Computed values

Formula; Symmetry; Case; Method; Work function [eV]
TmFe4Si2 (thulium iron silicide); Pnnm, #58; (211) surface plane; r2SCAN; 4.08